Simulation summary

When V3Ir (Fm-3m) is calculated with DFT (r2SCAN), the heat of formation is -0.48 eV atom⁻¹.
When Co4GeNi3RuSi3 (Pm, no. 6) is calculated with PET-OMat-S (machine-learned potential), the heat of formation is -0.39 eV atom⁻¹.
When a nanosheet of S4SnZr (Cm, no. 8) (1 layer) is calculated with r2SCAN+SOC (remark: doubtful: it includes the strain energy of another functional's geometry), the heat of formation is -1.09 eV atom⁻¹.
We ran DFT-PBEsol on Cd3MgN8Ti4 (P1, no. 1) and found that its heat of formation is -0.92 eV atom⁻¹.
We ran DFT-PBEsol on Ga3RuZr2 (P63/mmc, no. 194) and found that its heat of formation is -0.63 eV atom⁻¹.
When La3MnAlS7 (P63) is calculated with DFT-PBEsol (remark: not the ground state), the heat of formation is -1.76 eV atom⁻¹.
We ran r2SCAN+rVV10 on Al4AuPdY2 (Amm2, no. 38) and found that its heat of formation is -0.80 eV atom⁻¹.
We ran vdW-DF3-opt2 on Al2PdPt8 (C2/m, no. 12) (remark: doubtful: it includes the strain energy of another functional's geometry) and found that its heat of formation is -0.47 eV atom⁻¹.
When AlAs2In3Sb2 (Amm2, no. 38) is calculated with LAK (remark: doubtful: it includes the strain energy of another functional's geometry), the heat of formation is -0.33 eV atom⁻¹.
When GeLaPPd (P4/nmm, no. 129) is calculated with DFT-PBEsol, the heat of formation is -1.00 eV atom⁻¹.
We ran DFT-PBEsol on Se3Sn2Sr (P-3m1, no. 164) and found that its heat of formation is -0.94 eV atom⁻¹.
When Hf2Co2Zn (Immm) is calculated with DFT (r2SCAN), the heat of formation is -0.28 eV atom⁻¹.
When CsK3NiO4 (Cm) is calculated with hybrid DFT (HSE06), the heat of formation is -1.06 eV atom⁻¹.
When a nanosheet of S2Sb2Te (R3m, no. 160) (1 layer) is calculated with PBEsol+D3(BJ)-ATM, the heat of formation is -0.19 eV atom⁻¹.
We ran revTPSS on Ir2NbSb2Y (Pmn21, no. 31) (remark: doubtful: it includes the strain energy of another functional's geometry) and found that its heat of formation is -0.72 eV atom⁻¹.
When a nanosheet of CaF12Sb2 (C2, no. 5) (1 layer) is calculated with DFT (LDA) (remark: doubtful: it includes the strain energy of another functional's geometry), the heat of formation is -2.58 eV atom⁻¹.
When a sheet of BiSbTe3 (R3m) (1 layer) is calculated with r2SCAN+D4 (remark: doubtful: it includes the strain energy of another functional's geometry), the heat of formation is -0.15 eV atom⁻¹.
When Br4CrLi (P2/m, no. 10) is calculated with DFT (r2SCAN) (remark: doubtful: it includes the strain energy of another functional's geometry), the heat of formation is -1.41 eV atom⁻¹.
When AlAs3Ga4Sb2 (R3m, no. 160) is calculated with DFT-PBEsol, the heat of formation is -0.20 eV atom⁻¹.
When Co2CuTi2 (P4/mbm, no. 127) is calculated with DFT (r2SCAN), the heat of formation is -0.16 eV atom⁻¹.
We ran MS-PBEl on Ag2CoCu (P3m1, no. 156) (remark: doubtful: it includes the strain energy of another functional's geometry) and found that its heat of formation is 0.17 eV atom⁻¹.
When Al2B3N6Sc (P31m, no. 157) is calculated with WC, the heat of formation is -0.97 eV atom⁻¹.
When BaLa2O8SrV2 (Amm2, no. 38) is calculated with DFT (r2SCAN), the heat of formation is -3.17 eV atom⁻¹.
We ran TM on IrNiY2 (P21/m, no. 11) (remark: doubtful: it includes the strain energy of another functional's geometry) and found that its heat of formation is -0.53 eV atom⁻¹.
When HfMoN2 (P-6m2, no. 187) is calculated with DFT (LDA) (remark: doubtful: it includes the strain energy of another functional's geometry), the heat of formation is -1.30 eV atom⁻¹.
When Ge4Ni2Zr3 (C2/m, no. 12) is calculated with DFT-PBEsol, the heat of formation is -0.75 eV atom⁻¹.
We ran rVV10 on a nanosheet of At2Pb (P63mc, no. 186) (1 layer) and found that its heat of formation is -0.58 eV atom⁻¹.
We ran DFT (r2SCAN) on AgCo8Ni (P3m1, no. 156) and found that its heat of formation is 0.11 eV atom⁻¹.
When AlCaCu (I4/mmm, no. 139) is calculated with MACE-MPA-0 (machine-learned potential), the heat of formation is -0.25 eV atom⁻¹.
When Ag2AlGaS4 (I-4) is calculated with DFT (r2SCAN), the heat of formation is -0.78 eV atom⁻¹.
We ran MACE-MPA-0 (machine-learned potential) on SrSn2O3 (Cmcm) and found that its heat of formation is -1.97 eV atom⁻¹.
We ran hybrid DFT (HSE06) on CoIn2 (I4/mcm, no. 140) (remark: doubtful: it includes the strain energy of another functional's geometry) and found that its heat of formation is 0.21 eV atom⁻¹.